Relaxed structures from a DFT study of these cases:
- (2,4-dimethylpentadienyl)(ethylcyclopentadienyl)ruthenium adsorbed on bare Pt(111)
- the reaction Ru(EtCp)(dmpd) → C14H19Ru* + H* (by C-H scission; Ru(EtCp)(dmpd) = (2,4-dimethylpentadienyl)(ethylcyclopentadienyl)ruthenium) on bare Pt(111)
- the reaction Ru(EtCp)(dmpd) → Ru(EtCp)* + dmpd* (Ru(EtCp)(dmpd) = (2,4-dimethylpentadienyl)(ethylcyclopentadienyl)ruthenium) on bare Pt(111)

They can include metastable forms and reference structures, such as a clean host or a free molecule. Learned potentials proposed many of the starting structures, and made any amorphous part.

A slab (C14H20Pt64Ru), relaxed in r2SCAN+rVV10 with the first 32 atoms held:
99
Lattice="11.1024 0 0 -5.5512 9.615 0 0 0 30" pbc="T T F"
Pt 0 1.602 6
Pt 2.776 1.602 6
Pt 5.551 1.602 6
Pt 8.327 1.602 6
Pt -1.388 4.006 6
Pt 1.388 4.006 6
Pt 4.163 4.006 6
Pt 6.939 4.006 6
Pt -2.776 6.41 6
Pt 0 6.41 6
Pt 2.776 6.41 6
Pt 5.551 6.41 6
Pt -4.163 8.814 6
Pt -1.388 8.814 6
Pt 1.388 8.814 6
Pt 4.163 8.814 6
Pt 1.388 0.801 8.266
Pt 4.163 0.801 8.266
Pt 6.939 0.801 8.266
Pt 9.715 0.801 8.266
Pt 0 3.205 8.266
Pt 2.776 3.205 8.266
Pt 5.551 3.205 8.266
Pt 8.327 3.205 8.266
Pt -1.388 5.609 8.266
Pt 1.388 5.609 8.266
Pt 4.163 5.609 8.266
Pt 6.939 5.609 8.266
Pt -2.776 8.012 8.266
Pt 0 8.012 8.266
Pt 2.776 8.012 8.266
Pt 5.551 8.012 8.266
Pt 5.551 0.001 10.505
Pt 11.099 -0.001 10.51
Pt -1.385 2.402 10.503
Pt 1.379 2.403 10.501
Pt 4.158 2.405 10.51
Pt 6.942 2.403 10.506
Pt -0.001 4.829 10.546
Pt 2.775 4.808 10.511
Pt 5.548 4.81 10.512
Pt 8.322 4.805 10.505
Pt -1.375 7.201 10.542
Pt 1.373 7.202 10.544
Pt 4.158 7.213 10.508
Pt 6.935 7.213 10.507
Pt -2.776 9.609 10.507
Pt 2.778 9.611 10.502
Pt -0.004 1.593 12.805
Pt 2.765 1.615 12.795
Pt 5.554 1.619 12.785
Pt 8.323 1.596 12.798
Pt -1.403 3.976 12.769
Pt 1.399 3.98 12.785
Pt 4.164 4.009 12.803
Pt 6.929 4.003 12.798
Pt -2.804 6.407 12.779
Pt 2.795 6.41 12.796
Pt 5.545 6.408 12.807
Pt -4.185 8.814 12.8
Pt -1.415 8.845 12.769
Pt 1.408 8.825 12.78
Pt 4.163 8.812 12.803
Pt 0.005 6.391 12.953
H -0.56 8.715 14.708
C 0.115 6.244 15.043
H 0.491 7.299 15.23
H -1.646 3.849 15.257
H 0.929 5.554 15.264
C -1.205 8.941 15.572
H -4.216 8.938 15.733
H 2.248 9.285 15.678
H 4.273 0.389 15.776
C -1.1 5.852 15.754
H 3.984 9.103 15.833
C -2.215 6.7 16.005
C -2.282 8.125 15.988
C -1.245 4.405 16.121
H -0.278 3.96 16.359
C 3.054 9.152 16.405
H -3.058 6.212 16.485
H 2.95 7.004 16.575
C -3.513 8.766 16.559
H 2.269 0.124 16.995
H 8.645 0.428 17.037
H -1.932 4.268 16.957
Ru -0.399 7.507 16.99
C 2.862 7.882 17.225
H -4.004 8.137 17.303
H 6.416 0.312 18.014
C 1.561 7.81 17.965
H 3.67 7.788 17.962
C 0.697 8.896 18.287
H 1.349 5.615 18.366
C 0.939 6.611 18.461
C -0.461 8.381 18.955
C -0.299 6.96 19.079
H -1.291 8.962 19.328
H -0.991 6.282 19.557

A slab (C14H20Pt64Ru), relaxed in r2SCAN+rVV10 with the first 32 atoms held:
99
Lattice="11.1024 0 0 -5.5512 9.615 0 0 0 30" pbc="T T F"
Pt 0 1.602 6
Pt 2.776 1.602 6
Pt 5.551 1.602 6
Pt 8.327 1.602 6
Pt -1.388 4.006 6
Pt 1.388 4.006 6
Pt 4.163 4.006 6
Pt 6.939 4.006 6
Pt -2.776 6.41 6
Pt 0 6.41 6
Pt 2.776 6.41 6
Pt 5.551 6.41 6
Pt -4.163 8.814 6
Pt -1.388 8.814 6
Pt 1.388 8.814 6
Pt 4.163 8.814 6
Pt 1.388 0.801 8.266
Pt 4.163 0.801 8.266
Pt 6.939 0.801 8.266
Pt 9.715 0.801 8.266
Pt 0 3.205 8.266
Pt 2.776 3.205 8.266
Pt 5.551 3.205 8.266
Pt 8.327 3.205 8.266
Pt -1.388 5.609 8.266
Pt 1.388 5.609 8.266
Pt 4.163 5.609 8.266
Pt 6.939 5.609 8.266
Pt -2.776 8.012 8.266
Pt 0 8.012 8.266
Pt 2.776 8.012 8.266
Pt 5.551 8.012 8.266
Pt 1.383 2.396 10.502
Pt 4.164 2.394 10.508
Pt 6.944 2.396 10.502
Pt 9.714 2.4 10.502
Pt -2.774 4.819 10.539
Pt -0.002 4.819 10.541
Pt 2.777 4.804 10.503
Pt 5.549 4.805 10.503
Pt -4.139 7.196 10.535
Pt 1.363 7.196 10.537
Pt 4.163 7.212 10.496
Pt -2.776 9.605 10.501
Pt 0.001 9.605 10.501
Pt 2.775 9.603 10.504
Pt 5.551 9.603 10.504
Pt -1.387 7.187 10.564
Pt -0.001 1.582 12.798
Pt 2.778 1.582 12.794
Pt 5.549 1.582 12.795
Pt 8.327 1.582 12.798
Pt -1.388 3.962 12.777
Pt 1.407 3.966 12.769
Pt 4.164 3.981 12.794
Pt 6.919 3.966 12.769
Pt 2.803 6.396 12.78
Pt 5.524 6.396 12.781
Pt -4.177 8.819 12.783
Pt -1.387 8.814 12.77
Pt 1.401 8.818 12.784
Pt 4.163 8.803 12.8
Pt -2.818 6.397 12.933
Pt 0.04 6.395 12.941
C -2.947 6.513 15.074
C 0.195 6.472 15.069
H -2.218 7.339 15.136
H 1.505 3.881 15.24
H -0.502 7.326 15.186
H 6.833 3.882 15.265
H 1.198 6.815 15.318
H -3.936 6.893 15.324
C -2.674 5.239 15.717
C -0.109 5.203 15.718
C -1.4 4.616 15.837
C 1.063 4.361 16.129
C 7.236 4.426 16.134
H -1.414 3.621 16.27
H 6.435 5.065 16.509
H 1.847 4.971 16.583
H 0.769 3.568 16.817
H 7.499 3.688 16.893
Ru -1.371 6.477 16.991
H -0.838 9.224 17.818
H -3.324 8.273 18.222
C -1.085 8.255 18.224
C -2.404 7.751 18.441
H -1.472 3.409 18.509
C -0.153 7.247 18.616
H 0.923 7.325 18.569
C -2.287 6.413 18.923
C -0.886 6.089 19.043
H 0.662 4.65 19.107
H -3.11 5.758 19.169
C -1.186 3.619 19.541
C -0.286 4.845 19.616
H -0.675 2.742 19.938
H -2.1 3.76 20.12
H -0.032 5.045 20.664

A slab (C14H20Pt64Ru), relaxed in r2SCAN+rVV10 with the first 32 atoms held:
99
Lattice="11.1024 0 0 -5.5512 9.615 0 0 0 30" pbc="T T F"
Pt 0 1.602 6
Pt 2.776 1.602 6
Pt 5.551 1.602 6
Pt 8.327 1.602 6
Pt -1.388 4.006 6
Pt 1.388 4.006 6
Pt 4.163 4.006 6
Pt 6.939 4.006 6
Pt -2.776 6.41 6
Pt 0 6.41 6
Pt 2.776 6.41 6
Pt 5.551 6.41 6
Pt -4.163 8.814 6
Pt -1.388 8.814 6
Pt 1.388 8.814 6
Pt 4.163 8.814 6
Pt 1.388 0.801 8.266
Pt 4.163 0.801 8.266
Pt 6.939 0.801 8.266
Pt 9.715 0.801 8.266
Pt 0 3.205 8.266
Pt 2.776 3.205 8.266
Pt 5.551 3.205 8.266
Pt 8.327 3.205 8.266
Pt -1.388 5.609 8.266
Pt 1.388 5.609 8.266
Pt 4.163 5.609 8.266
Pt 6.939 5.609 8.266
Pt -2.776 8.012 8.266
Pt 0 8.012 8.266
Pt 2.776 8.012 8.266
Pt 5.551 8.012 8.266
Pt 0.001 0.001 10.509
Pt 8.326 0 10.515
Pt -1.382 2.402 10.509
Pt 1.386 2.4 10.507
Pt 4.159 2.402 10.505
Pt 6.945 2.406 10.506
Pt -2.773 4.805 10.51
Pt 0 4.805 10.508
Pt 2.774 4.803 10.505
Pt 5.552 4.806 10.512
Pt -4.164 7.212 10.512
Pt -1.391 7.211 10.509
Pt 1.388 7.216 10.518
Pt 4.167 7.211 10.511
Pt -2.774 9.613 10.515
Pt 0.001 9.611 10.513
Pt 0.003 1.6 12.8
Pt 2.771 1.604 12.795
Pt 5.551 1.621 12.769
Pt 8.337 1.614 12.794
Pt -1.389 4 12.8
Pt 1.385 3.994 12.793
Pt 4.167 4.001 12.796
Pt 6.942 4.009 12.799
Pt -2.784 6.4 12.794
Pt -0.008 6.392 12.78
Pt 2.789 6.391 12.774
Pt 5.558 6.406 12.8
Pt -4.17 8.811 12.8
Pt -1.4 8.805 12.801
Pt 1.404 8.828 12.81
Pt 4.176 8.816 12.798
H 2.525 6.295 14.93
H 5.009 0.913 15.411
C -0.213 9.504 15.526
H 7.566 0.092 15.55
H 3.908 8.24 15.613
H -2.146 8.361 15.628
C -1.066 8.359 15.635
C 1.148 9.06 15.551
C -0.213 7.217 15.838
C 1.154 7.646 15.809
C 2.351 6.769 15.93
H -0.549 6.196 15.962
C 3.628 7.476 16.346
H 4.457 6.769 16.401
H 2.121 5.926 16.589
H 3.512 7.96 17.32
Ru 0.07 8.6 17.51
H 7.355 1.943 18.008
H 5.023 1.681 18.25
H 8.504 0.694 18.516
C 5.109 0.71 18.73
H 0.387 5.377 18.712
H -1.608 6.697 18.745
C 7.593 1.226 18.795
C 6.435 0.293 19.029
C -1.08 7.605 19.025
H 1.973 6.066 19.1
C 0.309 7.435 19.313
H 4.273 0.466 19.368
C 0.918 6.061 19.376
C 1.188 8.556 19.386
H 2.244 8.322 19.489
H -1.691 8.301 19.582
H 7.799 1.798 19.706
H 0.833 5.661 20.391

A slab (C14H20Pt64Ru), relaxed in r2SCAN+rVV10 with the first 32 atoms held:
99
Lattice="11.1024 0 0 -5.5512 9.615 0 0 0 30" pbc="T T F"
Pt 0 1.602 6
Pt 2.776 1.602 6
Pt 5.551 1.602 6
Pt 8.327 1.602 6
Pt -1.388 4.006 6
Pt 1.388 4.006 6
Pt 4.163 4.006 6
Pt 6.939 4.006 6
Pt -2.776 6.41 6
Pt 0 6.41 6
Pt 2.776 6.41 6
Pt 5.551 6.41 6
Pt -4.163 8.814 6
Pt -1.388 8.814 6
Pt 1.388 8.814 6
Pt 4.163 8.814 6
Pt 1.388 0.801 8.266
Pt 4.163 0.801 8.266
Pt 6.939 0.801 8.266
Pt 9.715 0.801 8.266
Pt 0 3.205 8.266
Pt 2.776 3.205 8.266
Pt 5.551 3.205 8.266
Pt 8.327 3.205 8.266
Pt -1.388 5.609 8.266
Pt 1.388 5.609 8.266
Pt 4.163 5.609 8.266
Pt 6.939 5.609 8.266
Pt -2.776 8.012 8.266
Pt 0 8.012 8.266
Pt 2.776 8.012 8.266
Pt 5.551 8.012 8.266
Pt 0 -0.001 10.508
Pt 2.783 0.001 10.508
Pt 8.324 0.004 10.507
Pt -1.385 2.401 10.508
Pt 1.39 2.406 10.512
Pt 4.165 2.403 10.507
Pt 6.945 2.421 10.547
Pt -0.003 4.81 10.504
Pt 2.779 4.813 10.502
Pt 5.568 4.794 10.538
Pt -4.159 7.211 10.507
Pt -1.389 7.203 10.507
Pt 1.389 7.212 10.512
Pt 4.164 7.209 10.504
Pt 0.007 9.613 10.501
Pt 8.302 4.794 10.563
Pt 0.011 1.6 12.801
Pt 2.778 1.602 12.799
Pt 5.546 1.581 12.772
Pt 8.341 1.586 12.795
Pt -1.353 4.007 12.773
Pt 1.397 4.009 12.797
Pt 4.142 4.01 12.775
Pt -2.755 6.431 12.801
Pt 0.011 6.417 12.801
Pt 2.776 6.413 12.802
Pt 5.548 6.421 12.77
Pt -4.157 8.822 12.787
Pt -1.379 8.815 12.794
Pt 1.395 8.812 12.801
Pt 4.168 8.816 12.793
Pt 6.964 4.016 12.998
C 6.609 3.766 14.989
H 5.602 7.569 15.045
H 6.005 2.862 15.075
H 5.744 4.636 15.065
H -1.996 5.083 15.276
H -2.731 7.309 15.323
H -1.565 3.394 15.466
H 2.076 0.033 15.736
C -2.107 4.223 15.942
H 4.478 3.021 16.006
H -1.743 9.464 15.979
C 7.559 3.853 16.1
C 5.674 7.283 16.092
C -2.874 7.657 16.356
C -2.721 9.179 16.374
H 3.549 6.828 16.593
Ru 5.947 5.16 16.767
C 6.885 7.226 16.838
H -1.637 4.444 16.902
C 4.582 6.87 16.904
C 4.607 3.463 16.986
H -2.094 7.186 16.962
C 7.103 3.415 17.379
H -2.825 9.581 17.386
H 3.669 3.589 17.519
C 5.747 3.267 17.817
C 6.534 6.752 18.143
H 7.845 3.422 18.172
C 5.117 6.536 18.191
H 4.553 6.202 19.05
H 7.226 6.596 18.958
C 5.542 3.129 19.304
H 5.495 2.067 19.562
H 4.596 3.577 19.609
H 6.35 3.581 19.881

A slab (C14H20Pt64Ru), relaxed in r2SCAN+rVV10 with the first 32 atoms held:
99
Lattice="11.1024 0 0 -5.5512 9.615 0 0 0 30" pbc="T T F"
Pt 0 1.602 6
Pt 2.776 1.602 6
Pt 5.551 1.602 6
Pt 8.327 1.602 6
Pt -1.388 4.006 6
Pt 1.388 4.006 6
Pt 4.163 4.006 6
Pt 6.939 4.006 6
Pt -2.776 6.41 6
Pt 0 6.41 6
Pt 2.776 6.41 6
Pt 5.551 6.41 6
Pt -4.163 8.814 6
Pt -1.388 8.814 6
Pt 1.388 8.814 6
Pt 4.163 8.814 6
Pt 1.388 0.801 8.266
Pt 4.163 0.801 8.266
Pt 6.939 0.801 8.266
Pt 9.715 0.801 8.266
Pt 0 3.205 8.266
Pt 2.776 3.205 8.266
Pt 5.551 3.205 8.266
Pt 8.327 3.205 8.266
Pt -1.388 5.609 8.266
Pt 1.388 5.609 8.266
Pt 4.163 5.609 8.266
Pt 6.939 5.609 8.266
Pt -2.776 8.012 8.266
Pt 0 8.012 8.266
Pt 2.776 8.012 8.266
Pt 5.551 8.012 8.266
Pt 2.772 0.001 10.509
Pt 5.55 0.002 10.508
Pt 8.326 0.001 10.51
Pt 11.1 0.002 10.513
Pt -1.388 2.407 10.51
Pt 1.384 2.406 10.511
Pt 4.161 2.406 10.51
Pt 6.938 2.406 10.507
Pt -2.776 4.81 10.508
Pt -0.002 4.81 10.509
Pt 2.773 4.81 10.511
Pt 5.548 4.811 10.509
Pt -4.165 7.213 10.512
Pt -1.389 7.212 10.509
Pt 1.385 7.213 10.511
Pt 4.161 7.214 10.513
Pt -0.004 1.606 12.798
Pt 2.769 1.605 12.793
Pt 5.55 1.608 12.792
Pt 8.327 1.606 12.789
Pt -1.392 4.01 12.795
Pt 1.379 4.009 12.792
Pt 4.161 4.011 12.793
Pt 6.937 4.013 12.787
Pt -2.779 6.414 12.792
Pt -0.004 6.413 12.794
Pt 2.771 6.416 12.795
Pt 5.546 6.417 12.797
Pt -4.169 8.818 12.799
Pt -1.396 8.818 12.785
Pt 1.386 8.818 12.79
Pt 4.161 8.818 12.799
H 7.536 2.784 15.146
H 3.987 3.845 15.126
H 0.146 9.376 15.22
H 4.054 1.484 15.361
H 6.235 5.173 15.471
H -2.447 5.838 15.548
H -3.516 7.226 15.803
H 2.384 3.875 15.866
H -0.968 8.235 15.978
C 3.456 3.922 16.09
C 7.562 2.861 16.228
C -3.181 6.278 16.233
C -0.191 8.981 16.185
C 4.146 1.543 16.447
C 6.738 5.328 16.435
H 3.667 4.903 16.517
H 0.646 8.464 16.658
H 8.37 0.87 16.849
C 3.844 2.813 17.026
C 7.173 4.01 16.985
C 4.817 0.45 17.074
C 8.009 1.85 17.128
H 6.007 5.788 17.107
H -2.673 6.485 17.179
Ru 5.885 2.279 17.553
C 4.064 3.088 18.409
C 7.377 3.688 18.367
C 5.117 0.461 18.466
C 7.894 2.366 18.457
H 4.031 4.139 18.682
H 0.272 9.32 18.796
H 4.376 0.716 19.211
H 3.703 2.431 19.188
H 7.164 4.341 19.2
H 8.144 1.845 19.368

A slab (C14H20Pt64Ru), relaxed in r2SCAN+rVV10 with the first 32 atoms held:
99
Lattice="11.1024 0 0 -5.5512 9.615 0 0 0 30" pbc="T T F"
Pt 0 1.602 6
Pt 2.776 1.602 6
Pt 5.551 1.602 6
Pt 8.327 1.602 6
Pt -1.388 4.006 6
Pt 1.388 4.006 6
Pt 4.163 4.006 6
Pt 6.939 4.006 6
Pt -2.776 6.41 6
Pt 0 6.41 6
Pt 2.776 6.41 6
Pt 5.551 6.41 6
Pt -4.163 8.814 6
Pt -1.388 8.814 6
Pt 1.388 8.814 6
Pt 4.163 8.814 6
Pt 1.388 0.801 8.266
Pt 4.163 0.801 8.266
Pt 6.939 0.801 8.266
Pt 9.715 0.801 8.266
Pt 0 3.205 8.266
Pt 2.776 3.205 8.266
Pt 5.551 3.205 8.266
Pt 8.327 3.205 8.266
Pt -1.388 5.609 8.266
Pt 1.388 5.609 8.266
Pt 4.163 5.609 8.266
Pt 6.939 5.609 8.266
Pt -2.776 8.012 8.266
Pt 0 8.012 8.266
Pt 2.776 8.012 8.266
Pt 5.551 8.012 8.266
Pt -0.001 0.006 10.509
Pt 2.776 0.004 10.512
Pt 5.552 0.005 10.509
Pt 8.325 0.002 10.513
Pt -1.387 2.403 10.51
Pt 1.387 2.404 10.511
Pt 4.161 2.409 10.512
Pt 6.94 2.409 10.511
Pt -2.776 4.809 10.506
Pt 0.002 4.806 10.503
Pt 2.776 4.809 10.507
Pt 5.549 4.813 10.512
Pt -4.167 7.217 10.511
Pt -1.388 7.214 10.513
Pt 1.388 7.215 10.513
Pt 4.165 7.217 10.512
Pt 0 1.611 12.8
Pt 2.771 1.616 12.799
Pt 5.549 1.624 12.795
Pt 8.331 1.619 12.796
Pt -1.389 4.013 12.787
Pt 1.391 4.011 12.793
Pt 4.164 4.015 12.801
Pt 6.935 4.015 12.796
Pt -2.786 6.413 12.786
Pt -0.001 6.404 12.786
Pt 2.785 6.409 12.784
Pt 5.551 6.416 12.802
Pt -4.171 8.822 12.796
Pt -1.4 8.833 12.789
Pt 1.396 8.834 12.792
Pt 4.171 8.822 12.798
H -0.874 8.426 14.921
H 0.965 8.434 14.865
H 0.498 4.457 15.273
H -2.254 4.95 15.266
H 2.475 7.632 15.489
H -2.325 7.593 15.628
C 1.502 8.041 15.747
H 9.276 2.548 15.838
C -1.346 8.021 15.828
H 7.555 2.928 15.877
C -2.262 4.622 16.314
C 0.337 4.776 16.297
C 8.513 3.127 16.365
H 8.056 5.197 16.816
C -0.937 4.924 16.932
Ru 0.128 6.882 16.903
C 1.393 8.658 17.024
H 2.416 5.081 17.066
C -1.167 8.627 17.101
C 1.352 5.098 17.253
H 8.461 2.77 17.397
H 8.652 0.16 17.642
C 0.125 8.976 17.595
H 3.341 8.034 17.664
H -3.07 7.978 17.844
H 2.719 0.105 17.867
C 2.618 8.822 17.88
C -2.336 8.76 18.039
C -0.696 5.321 18.283
C 0.711 5.432 18.483
H 0.153 9.313 18.628
H 2.386 8.809 18.946
H -1.462 5.521 19.019
H -2.035 8.711 19.087
H 1.202 5.716 19.401

A slab (C14H20Pt64Ru), relaxed in r2SCAN+rVV10 with the first 32 atoms held:
99
Lattice="11.1024 0 0 -5.5512 9.615 0 0 0 30" pbc="T T F"
Pt 0 1.602 6
Pt 2.776 1.602 6
Pt 5.551 1.602 6
Pt 8.327 1.602 6
Pt -1.388 4.006 6
Pt 1.388 4.006 6
Pt 4.163 4.006 6
Pt 6.939 4.006 6
Pt -2.776 6.41 6
Pt 0 6.41 6
Pt 2.776 6.41 6
Pt 5.551 6.41 6
Pt -4.163 8.814 6
Pt -1.388 8.814 6
Pt 1.388 8.814 6
Pt 4.163 8.814 6
Pt 1.388 0.801 8.266
Pt 4.163 0.801 8.266
Pt 6.939 0.801 8.266
Pt 9.715 0.801 8.266
Pt 0 3.205 8.266
Pt 2.776 3.205 8.266
Pt 5.551 3.205 8.266
Pt 8.327 3.205 8.266
Pt -1.388 5.609 8.266
Pt 1.388 5.609 8.266
Pt 4.163 5.609 8.266
Pt 6.939 5.609 8.266
Pt -2.776 8.012 8.266
Pt 0 8.012 8.266
Pt 2.776 8.012 8.266
Pt 5.551 8.012 8.266
Pt 5.553 0.009 10.506
Pt -1.365 2.374 10.503
Pt 1.387 2.372 10.537
Pt 4.148 2.38 10.513
Pt 6.929 2.435 10.542
Pt 0.007 4.812 10.482
Pt 2.78 4.815 10.489
Pt 5.551 4.81 10.514
Pt 8.306 4.816 10.504
Pt -1.403 7.217 10.523
Pt 1.397 7.225 10.488
Pt 2.802 9.608 10.518
Pt -4.172 7.231 10.564
Pt 4.187 7.221 10.571
Pt -5.523 9.577 10.607
Pt -2.802 9.589 10.584
Pt -1.378 4.005 12.704
Pt 5.572 1.618 12.841
Pt 8.288 1.62 12.768
Pt 1.378 4.006 12.765
Pt 4.094 3.982 12.764
Pt -2.693 6.418 12.814
Pt 0.033 6.413 12.779
Pt 2.737 6.409 12.799
Pt -1.352 8.785 12.823
Pt 1.415 8.808 12.793
Pt 0.005 1.576 12.853
Pt 2.743 1.595 12.856
Pt 6.928 4.02 12.941
Pt 5.465 6.335 12.857
Pt 4.135 8.83 12.937
Pt -4.208 8.713 13.182
H 4.18 0.806 13.712
C 6.491 5.439 14.366
C -3.461 6.297 14.745
H -0.445 3.272 14.812
H 4.498 7.228 15.003
C -3.79 7.765 15.029
Ru 10.858 0.194 15.196
H 5.891 4.982 15.163
H 2.454 2.205 15.273
H -2.138 4.709 15.338
H 8.452 1.844 15.449
H -2.871 8.253 15.365
C -0.484 2.429 15.49
H 1.563 4.498 15.592
C -2.47 5.677 15.713
H -1.594 6.317 15.844
C 9.434 1.727 15.889
C 4.876 7.762 15.866
C 6.248 7.995 16.061
C 2.015 2.477 16.246
C 0.611 1.976 16.299
H 3.142 4.321 16.339
C 2.102 3.995 16.402
H -2.937 5.51 16.692
H 4.243 7.708 16.745
C 9.778 0.878 16.973
H 2.607 1.969 17.013
C 0.069 1.051 17.229
H 1.684 4.328 17.356
H 9.098 0.234 17.508
C -4.305 7.956 17.469
H -3.452 8.625 17.607
H -3.949 6.941 17.667
H 0.636 0.582 18.012
H 6.033 8.173 18.214

A slab (C14H20Pt64Ru), relaxed in r2SCAN+rVV10 with the first 32 atoms held:
99
Lattice="11.1024 0 0 -5.5512 9.615 0 0 0 30" pbc="T T F"
Pt 0 1.602 6
Pt 2.776 1.602 6
Pt 5.551 1.602 6
Pt 8.327 1.602 6
Pt -1.388 4.006 6
Pt 1.388 4.006 6
Pt 4.163 4.006 6
Pt 6.939 4.006 6
Pt -2.776 6.41 6
Pt 0 6.41 6
Pt 2.776 6.41 6
Pt 5.551 6.41 6
Pt -4.163 8.814 6
Pt -1.388 8.814 6
Pt 1.388 8.814 6
Pt 4.163 8.814 6
Pt 1.388 0.801 8.266
Pt 4.163 0.801 8.266
Pt 6.939 0.801 8.266
Pt 9.715 0.801 8.266
Pt 0 3.205 8.266
Pt 2.776 3.205 8.266
Pt 5.551 3.205 8.266
Pt 8.327 3.205 8.266
Pt -1.388 5.609 8.266
Pt 1.388 5.609 8.266
Pt 4.163 5.609 8.266
Pt 6.939 5.609 8.266
Pt -2.776 8.012 8.266
Pt 0 8.012 8.266
Pt 2.776 8.012 8.266
Pt 5.551 8.012 8.266
Pt -1.343 2.392 10.519
Pt 1.443 2.397 10.513
Pt 4.187 2.419 10.491
Pt 6.986 2.404 10.526
Pt -2.764 4.817 10.484
Pt 0.022 4.796 10.488
Pt 5.549 4.803 10.5
Pt -1.383 7.234 10.502
Pt 1.424 7.246 10.543
Pt 6.929 7.212 10.49
Pt -5.508 9.6 10.469
Pt 8.327 0.021 10.573
Pt 2.754 4.838 10.615
Pt 4.131 7.186 10.566
Pt -2.701 9.603 10.577
Pt 0.038 9.601 10.578
Pt 0.01 6.402 12.662
Pt 4.294 8.836 12.732
Pt 0.203 1.455 12.772
Pt 2.889 1.592 12.829
Pt 5.598 1.697 12.751
Pt 4.204 4.008 12.816
Pt 6.966 4.047 12.796
Pt -1.422 4.156 12.772
Pt -2.774 6.446 12.789
Pt 5.603 6.402 12.791
Pt -4.061 8.758 12.831
Pt 8.512 1.727 12.897
Pt 1.338 3.9 12.88
Pt 2.787 6.387 13.033
Pt -1.301 8.783 13.011
Pt 1.485 8.983 12.963
Ru -0.641 2.8 14.683
H 0.966 5.926 14.994
C 2.046 5.995 15.006
C -0.611 8.358 14.958
C 2.031 8.57 14.991
H -0.574 7.275 15.073
C 2.693 7.251 15.091
C 0.675 9.064 15.066
H 2.74 9.346 15.273
H 5.189 1.327 15.37
H 6.952 1.464 15.431
H 2.552 5.135 15.433
H -2.472 5.784 15.421
H 4.653 8.124 15.384
H -1.381 8.793 15.598
C 6.107 0.824 15.685
H 4.586 6.378 15.652
C 4.036 7.311 15.78
H 7.456 3.631 15.903
H 1.706 3.01 16.347
H 0.396 0.669 16.417
C 0.636 2.891 16.431
C -2.875 5.568 16.417
C -0.054 1.648 16.488
C 9.655 1.933 16.526
C -1.644 3.357 16.545
C -0.341 3.946 16.486
H -0.131 5.004 16.5
H 7.236 6.02 16.465
H 8.864 1.201 16.556
C 8.142 4.065 16.64
H 6.069 0.701 16.776
H 3.875 7.487 16.851
H -2.243 6.054 17.165
H 7.708 3.857 17.627

A slab (C14H20Pt64Ru), relaxed in r2SCAN+rVV10 with the first 32 atoms held:
99
Lattice="11.1024 0 0 -5.5512 9.615 0 0 0 30" pbc="T T F"
Pt 0 1.603 6
Pt 2.776 1.603 6
Pt 5.551 1.603 6
Pt 8.327 1.603 6
Pt -1.388 4.006 6
Pt 1.388 4.006 6
Pt 4.163 4.006 6
Pt 6.939 4.006 6
Pt -2.776 6.41 6
Pt 0 6.41 6
Pt 2.776 6.41 6
Pt 5.551 6.41 6
Pt -4.163 8.814 6
Pt -1.388 8.814 6
Pt 1.388 8.814 6
Pt 4.163 8.814 6
Pt 1.388 0.801 8.266
Pt 4.163 0.801 8.266
Pt 6.939 0.801 8.266
Pt 9.715 0.801 8.266
Pt 0 3.205 8.266
Pt 2.776 3.205 8.266
Pt 5.551 3.205 8.266
Pt 8.327 3.205 8.266
Pt -1.388 5.609 8.266
Pt 1.388 5.609 8.266
Pt 4.163 5.609 8.266
Pt 6.939 5.609 8.266
Pt -2.776 8.012 8.266
Pt 0 8.012 8.266
Pt 2.776 8.012 8.266
Pt 5.551 8.012 8.266
Pt 2.782 0.026 10.52
Pt 5.551 0.026 10.543
Pt 1.414 2.398 10.521
Pt 9.712 2.404 10.487
Pt -2.782 4.823 10.529
Pt 0.012 4.809 10.481
Pt 2.813 4.798 10.539
Pt -1.408 7.202 10.519
Pt 1.388 7.214 10.488
Pt 4.183 7.209 10.502
Pt -5.54 9.609 10.495
Pt 2.779 9.612 10.499
Pt 4.186 2.411 10.569
Pt 6.914 2.378 10.568
Pt 5.538 4.78 10.567
Pt -4.139 7.188 10.557
Pt -1.381 8.767 12.732
Pt 0.018 1.6 12.782
Pt 8.394 1.58 12.8
Pt -1.351 3.995 12.752
Pt 1.362 4.036 12.758
Pt 7.026 3.978 12.782
Pt 0.028 6.418 12.777
Pt 2.765 6.437 12.787
Pt 5.515 6.45 12.785
Pt -4.162 8.829 12.774
Pt 1.42 8.798 12.79
Pt 4.173 8.833 12.79
Pt 2.783 1.633 12.864
Pt 5.643 1.608 13.028
Pt 4.126 4.043 13.041
Pt -2.76 6.419 13.05
C 3.383 1.899 14.833
C 4.652 1.142 14.92
Ru 6.192 5.028 14.933
C 3.756 3.352 15.042
H -1.441 4.03 15.036
H 4.677 0.075 15.12
H 1.81 4.252 15.106
C -2.466 6.522 15.133
C 5.733 2.03 15.193
H -1.374 6.575 15.203
H 2.54 1.518 15.413
H 6.279 7.625 15.351
H -2.904 7.463 15.461
H 6.691 1.685 15.563
C 5.168 3.361 15.602
C 2.713 4.206 15.736
H 4.544 7.251 15.701
H 3.076 5.236 15.793
C -2.974 5.329 15.846
C 5.576 6.917 15.779
C -1.99 4.193 15.976
H 8.633 3.251 16.246
H 5.171 3.413 16.701
H -1.245 4.441 16.743
C 7.102 5.326 16.851
C 5.903 6.081 16.878
H 1.733 2.76 17.037
C 2.307 3.685 17.117
H 1.678 4.418 17.626
H 7.158 4.513 17.575
H 3.899 5.994 17.657
H 3.171 3.487 17.755
C 4.925 5.842 17.987
H 5.017 4.845 18.422
H 5.12 6.564 18.786
